First-principles data

According to DFT (PBEsol), tetragonal HfZrCN (P4/mmm) has a lowest optical phonon at the zone centre (negative if imaginary) of 186.9 cm⁻¹, a resistivity from phonons at 300 K (in the basal plane) of 13.07 μΩ cm, a resistivity from phonons at 300 K (along c) of 11.36 μΩ cm, an electron-phonon coupling constant λ of 0.436 and an electrons' mean free path at 300 K of 9.623 nm.

At the r2SCAN meta-GGA level, tetragonal ordered AlAs₀.₅Sb₀.₅ (P4̄m2) ((001) biaxial strain, ε = -0.75%) shows a hole mass (harmonic mean over directions) of 0.223 m_e, an energy relative to the unstrained cell of 0.972 meV/atom and a mean in-plane stress, positive in tension of -0.784 GPa.